* non-crystalline In–Ga–Zn oxide with [In]:[Ga]:[Zn] = 3:1:2, O atom (bonded to 1 In, 1 Ga and 2 Zn at 1.84 to 2.26 Å), melt-quench model no. 6, without defects: r2SCAN with semicore states (remark: such values missed their lab check; a learned potential made the glass; the sign means little, as η is near 1) ¹⁷O quadrupole coupling C_Q (eQV_zz/h) 3.97 MHz
* 4H-SiC, Fe_C, 4H phase, quasicubic C site, +2 charge state, spin moment 2 μB, Fe displaced from the lattice site, without scattering by free carriers, defect density 1e20 cm⁻³, direction-averaged: r2SCAN + T-matrix and Boltzmann transport (remark: this method missed its lab check on dopants that give free carriers; the defect's scattering is probably a little low; leaves out scattering by the defect's spin or reorientation; may not be converged in the phonon mesh) suppression of the phonon thermal conductivity at 300 K 63 %, excess thermal resistivity at 300 K 4.0 m K/kW
* monoclinic HfO2 (space group P21/c), P on Hf's site, charge 0, spin 1/2, about C1 symmetry, nucleus: O with 1 P at 1.57 Å and 2 Hf at 2.21 to 2.29 Å, 1.57 Å from the atom with the most spin: DD-PBE0 on HSE06 geometries (remark: this charge is never the stable one) a_iso(¹⁷O) -46.3 MHz, anisotropic ¹⁷O hyperfine coupling constant b (A∥ = a + 2b) -15.1 MHz, ¹⁷O quadrupolar coupling constant CQ -6.01 MHz, spin-up minus spin-down electron count in the atom's Voronoi cell 0.082 electrons
* fluorine substituting for oxygen in amorphous indium gallium zinc oxide (In:Ga:Zn = 1:3:6), O site coordinated by one Ga (1.85 Å), two Zn (1.96, 2.05 Å) and one In (2.63 Å) in the pristine host, Fermi level at CBM, relative to ½F₂ and ½O₂: DD-PBE0 (remark: a learned potential made the glass; not checked against measurements; one site in one model) formation energy of the defect in the +1 charge state -0.03 eV, formation energy of the defect in the -1 charge state -0.04 eV
* SiOCH model surface of methylated a-SiO₂ (2.8 Si-CH₃/nm², 1.4 OH/nm²), reaction O-H* + MoO2Cl2 → O-MoO2Cl* + HCl at a full inhibitor layer of bis(dimethylamino)dimethylsilane (bound by SiMe2(NMe2)2 + H* → SiC4H12N* + C2H7N; 0.7 per nm²), 1.45 nm² surface unit cell, gas-phase pressure of 10 Pa: transition-state theory on HSE06-D3(BJ)//r2SCAN+rVV10 (remark: not checked against measurements; one patch of a glass that a learned potential made; the slab may have a lower form; with estimated vibrations) log10(net TOF / s⁻¹) at 250 °C, without competing reactions -4.7, log10(net TOF / s⁻¹) at 400 °C, without competing reactions -3.7, log10(net TOF / s⁻¹) at 550 °C, without competing reactions -3.0
* surface reaction SiClF₃* → SiClF₂* + F* on the Si-terminated PtSi(011) surface (axes b < a < c): rev-vdW-DF2 (remark: this method missed its lab check) ETS − EIS, with the adsorbed reactant as initial state 0.91 eV, energy of the activated complex relative to the reactant in the gas phase 0.64 eV
* reaction 1/2 Co2(CO)8(g) + 4 SiH2I2(g) → CoSi2(s) + 2 SiI4(g) + 4 CO(g) + 4 H2(g): ωB97M(2) with measured sublimation enthalpies and rev-vdW-DF2's formation energy of the solid (remark: the same calculation in ωB97M-V missed its lab check) ΔHr at 298 K 2.48 eV
* V_N in a TaN(001)/a-SiO₂/TaN(001) stack with 4.0 extra O atoms per nm², interface 1, first electrode layer from the oxide, 5 tantalum neighbours, N = 8.0×10¹³ cm⁻²: DFT (r2SCAN) (remark: one site in one model; only its sign was checked against measurements) electron injection barrier shift (positive = EWF increase) -0.02 eV
* gas-phase addition of N₂H₄ to RuO₄ to form RuO₃(NH₂NH)(OH): ωB97X-D3(BJ) (remark: a species has a lower, rearranged form) product H-N distance for the bond that was broken 3.35 angstrom, MBO(H···N) for the cleaved bond in the product 0.00, length of the newly formed Ru–N bond in the product 2.20 angstrom, Mayer bond order between the newly bonded Ru and N atoms in the product 0.81, length of the newly formed H–O bond in the product 0.98 angstrom, Mayer bond order between the newly bonded H and O atoms in the product 0.92
* clean SrO-terminated (001) surface of tetragonal SrTiO₃, etch step *OH + *OH → *O + H2O(g) (H2O forming from OH and a neighbouring OH; once the site has reacted with 2 HF), surface area of 1.21 nm² per cell: HSE06-D3(BJ)//r2SCAN+rVV10 (remark: not checked against measurements; other bonds change too; the initial surface may have a lower form) reaction energy to the separated products, at the best site found 1.87 eV
* one Cl atom on freestanding N-doped porous graphene (one C₆ ring removed, N substituting for the 6 rim atoms), at the point of landing: r2SCAN+rVV10 (remark: within the noise) 2nd highest harmonic vibrational frequency of the guest (sheet fixed) 87 cm^-1, harmonic frequency of the adsorbate's 3rd highest mode (substrate held fixed) 42 cm^-1
* HF* formation via H* + IrF* → HF* + Ir* on silicon-terminated IrSi(011) (axis convention b < a < c): rev-vdW-DF2 (remark: the saddle is only one stage's, and another may be higher; DFT didn't follow the whole path) length of the breaking Ir-F bond in the transition state 2.15 angstrom, dTS(F-H), forming bond 1.28 angstrom, modulus of the imaginary harmonic frequency of the transition structure on a rigid slab 817 cm^-1, net adsorbate charge at the transition state from Bader analysis -0.92 e, zero-point energy correction to the forward activation energy -0.07 eV
* CH₄ over fluorinated rutile SnO₂(110) bearing F at 4.7 nm⁻² in terminal and 4.7 nm⁻² in bridging sites, coverage 0.78 × 10¹⁴ cm⁻², molecular state: ωB97M-V//r2SCAN+rVV10 (remark: not checked against measurements; depends on the slab's thickness) adsorption energy E_ads (negative = exothermic) -0.17 eV
* Cl_O in low-density a-InGaZnO₄ (4.75 g/cm³), original site bonds O–Ga 1.83 Å, O–Zn 2.00 Å, O–In 2.06 Å, EF = E_CBM, chemical potentials from ½Cl₂ and ½O₂: HSE06 (relaxed in HSE06) (remark: a learned potential made the glass; not checked against measurements; one site in one model; the ion has left its site, so it's more like an interstitial near a neutral vacancy) formation energy of the defect in the -1 charge state 2.21 eV
* clean (111) facet of Cu, tricarbonyl(trimethylenemethane)ruthenium adsorbed on a full inhibitor layer of butanethiol (bound by BuSH → C4H9S* + ½ H2; 6.1 per nm²), 1.48 nm² surface unit cell, gas-phase pressure of 10 Pa: transition-state theory on r2SCAN+rVV10 (remark: not checked against measurements; with estimated vibrations) log10 of the equilibrium site occupancy (fraction of sites) by the intact molecule at 250 °C, neglecting reactions -11.4
* gas-phase electron-impact dissociative ionization ReOF₂ + e⁻ → O⁺ + ReF₂ + 2e⁻: PBE0-D3(BJ)//ωB97X-D3(BJ) (remark: not checked against measurements) thermochemical reaction threshold ΔE(0 K) 20.39 eV
* wurtzite Al0.75Sc0.25N with Ca on 12.5% of the cation sites and compensating vacancies on 4.17% of the N sites, stress-free, one quasi-random Al30Sc12Ca6N46 cell: HSE06 on r2SCAN+rVV10 geometries (remark: this method missed its lab check) calculated band-gap energy (counting any defect levels) 2.23 eV
* bare Ru(0001), (cyclopentadienyl)trimethoxohafnium adsorbed on a full inhibitor layer of acetylacetone (enol) (bound by Hacac → C5H7O2* + ½ H2; 2.5 per nm²), 1.57 nm² cell: rev-vdW-DF2//r2SCAN+rVV10 (remark: not checked against measurements) molecular adsorption energy (negative if bound) -0.75 eV
* one Rh atom on an ideal, vacancy-free GaS ML membrane (freestanding), at the preferred binding site: r2SCAN+rVV10 distance from the sheet's mid-plane 0.00 angstrom, Bader charge of Rh -0.56 e, Hirshfeld moment on Rh 0.38 μB, net magnetic moment (spin) 1 μB, d_min(Rh–Ga) 2.48 angstrom, d_min(Rh–S) 2.49 angstrom
* single gas-phase pair of neutral He and Zr atoms, lowest unrestricted SCF solution located: scalar-relativistic MP2 (remark: unlike r2SCAN's) Nα − Nβ at R = 0.2 Å 4, Nα − Nβ at R = 0.6 Å 2, Nα − Nβ at R = 1.1 Å 2, Nα − Nβ at R = 1.2 Å 2, Nα − Nβ at R = 1.3 Å 2, Nα − Nβ at R = 1.4 Å 2
* Y adsorbed on free-standing single-layer 2H-MoTe₂: r2SCAN+rVV10 + SOC (remark: such values missed their lab check) (+/2+) double donor level above the valence band -0.13 eV, (+/2+) double donor level below the conduction band 1.17 eV, absolute (+2/+1) transition level (vacuum level = 0) -5.08 eV, (0/+) donor level above the valence band 0.60 eV, (0/+) donor level below the conduction band 0.44 eV, absolute (+1/0) transition level (vacuum level = 0) -4.35 eV
* native copper oxide, modeled as Cu₂O(100) with 5.6 bridging OH groups per nm², versus amorphous SiO₂ with 4.1 OH groups per nm², initial uptake of tricarbonyl(trimethylenemethane)ruthenium after the inhibitor butylphosphonic acid (100 Pa; a full layer wherever it stays), p_precursor = 10 Pa: transition-state theory on rev-vdW-DF2//r2SCAN+rVV10 (no better than guessing on published processes) (remark: this method missed its lab check on sticking probabilities; first steps on ideal surfaces, not a film's selectivity; one patch of a glass that a learned potential made; the reference surface relaxed to a lower form; the slab has a lower form; this approach missed its lab check on selectivity; uptake on SiO2 may be too high; uptake on oxidised Cu may be too low) lg of the uptake rate on surface-oxidised Cu relative to that on SiO₂, at 150 °C -63.9, lg of the uptake rate on surface-oxidised Cu relative to that on SiO₂, at 250 °C -51.5, lg of the uptake rate on surface-oxidised Cu relative to that on SiO₂, at 350 °C -43.1
* GaN, As_N-V_Ga complex, M_tot = 0 μ_B at q = -1, M_tot = 1 μ_B at q = -2: HSE06 + one-dimensional multiphonon theory (remark: the same atoms are lower as another defect; one charge is never the lowest (negative U); such values missed their lab check badly, and real capture can be far faster) direct multiphonon-emission cross section for conduction-band electron capture at 300 K, q = -1 7.6e-18 cm², direct multiphonon-emission cross section for conduction-band electron capture at 150 K, q = -1 3.4e-18 cm², direct multiphonon-emission cross section for conduction-band electron capture at 450 K, q = -1 9.9e-18 cm², nonradiative electron capture coefficient at 300 K, direct multiphonon emission, for a center initially in charge state -1 2e-10 cm³/s, apparent activation energy for thermally activated electron capture, from σn(T) near 300 K, capture at charge -1 0.02 eV
* Si-terminated MnP-type NiSi(001) roughened by 0.5 monolayer of its own atoms on random lattice sites, mean of 2 samples, cut with its top layer 0.59 Å above the next (Ni) layer, 103 Å² surface cell: DFT (r2SCAN) (remark: not checked against measurements; the bare face reconstructs in this cell) fraction of reflected electrons with conserved in-plane wavevector 0.45, interband reflection probability of electrons 0.39